Q: What does HISS give for an O vacancy with added H and F near the interface of amorphous Al2O3 on amorphous SiO2 (1.2 Å into the amorphous Al2O3 from interface 1) (remark: one site in one model; a nearby site is lower; a lower state of another sort isn't counted; includes a wider rearrangement of the stack; a lower structure may be missing; not checked against measurements)?
A: The binding energy (positive if bound) relative to a free H atom and a free F atom (charge +2 before and after) is 8.50 eV, the binding energy (positive if bound) relative to a free H atom and a free F atom (Fermi level at the VBM of amorphous Al2O3) is 8.50 eV and the binding energy (positive if bound) relative to a free H atom and a free F atom (Fermi level at mid-gap of amorphous Al2O3) is 8.50 eV.